DFT results

Task: estimate the r2SCAN result for Cr<sub>6</sub>V<sub>5</sub>Ti in Immm.
Answer: orbital-resolved DOS at E<sub>F</sub> for Ti 3d (eV⁻¹ per Ti atom) 0.51, orbital-resolved DOS at E<sub>F</sub> for V 3d (eV⁻¹ per V atom) 1.05 and orbital-resolved DOS at E<sub>F</sub> for Cr 3d (eV⁻¹ per Cr atom) 0.68

Q: What does r²SCAN+rVV10 shifted to the HSE06 gap give for C<sub>15</sub>H<sub>15</sub>CuNO<sub>5</sub> in P2<sub>1</sub>?
A: The direct-transition absorption onset at α = 1 × 10⁴ cm⁻¹ is 4.29 eV, the calculated absorption onset energy minus bandgap is 0.90 eV, the direct-transition absorption onset at α = 10 × 10⁴ cm⁻¹ is 4.33 eV, the α<sub>dir</sub>(589 nm) is 0.00 per μm and the ideal PCE at 0.5 μm absorber thickness (direct transitions only) is 0.1 %.

Q: What does r2SCAN give for Sc2ZrAu4Zn2 in Amm2?
A: The worst-axis ρ<sub>0λ</sub> is 38.8 ×10⁻¹⁶ Ω m².

Task: estimate the r²SCAN+rVV10 result for UAg<sub>2</sub>Na<sub>2</sub>Te<sub>4</sub> in C2/m.
Answer: occupation n_4d per Ag atom 9.9, Ag 4d-band center vs. E<sub>F</sub> (occupied states) -4.73 eV, occupation n_6d per U atom 2.5, occupation n_5f per U atom 3.0, U 5f-band center vs. E<sub>F</sub> (occupied states) -1.10 eV and occupation n_5s per Te atom 1.7

Task: estimate the r²SCAN+rVV10 result for AmRbTe<sub>4</sub> in P4/nbm.
Answer: electronic density of states N(E<sub>F</sub>) with SO coupling 0.81 per eV per atom

Task: estimate the r2SCAN result for NdCs<sub>3</sub>As<sub>2</sub>O<sub>6</sub> in P-3m1.
Answer: As–O nearest-neighbor distance 1.77 Å, Nd–O nearest-neighbor distance 2.39 Å and Cs–O nearest-neighbor distance 3.10 Å

Q: What does r2SCAN give for Rh<sub>2</sub>Ba<sub>3</sub>O<sub>7</sub> in I4/mmm?
A: The C<sub>abs</sub>/V of a small sphere in water (400–700 nm) is 18 μm²/μm³ and the C<sub>abs</sub>/V of a small sphere in water (700–1350 nm) is 14 μm²/μm³.

Task: estimate the r2SCAN result for OsCeNaH<sub>6</sub> in F-43m.
Answer: cell volume per atom 10.6 Å³ per atom

Task: estimate the r2SCAN result for PdCo<sub>4</sub>Se<sub>8</sub> in F-43m.
Answer: cell volume per atom 19.1 Å³ per atom

Q: What does r2SCAN give for SnCrCuSe<sub>4</sub> in Imma?
A: The magnitude of m<sub>s</sub>(Cr) with SOC is 2.92 Bohr magnetons.

Task: estimate the r²SCAN+U result for PtMnCuO<sub>6</sub> in C2/c.
Answer: magnitude of m<sub>s</sub>(Cu) with SOC 0.80 Bohr magnetons, magnitude of m<sub>s</sub>(Mn) with SOC 2.60 Bohr magnetons, magnitude of m<sub>s</sub>(Pt) with SOC 0.33 Bohr magnetons and total m<sub>s</sub> (with SOC) 0.18 μB per formula unit

Task: estimate the r2SCAN result for Sc<sub>4</sub>SnCBi in Cmcm.
Answer: worst-axis ρ<sub>0λ</sub> 27.3 ×10⁻¹⁶ Ω m²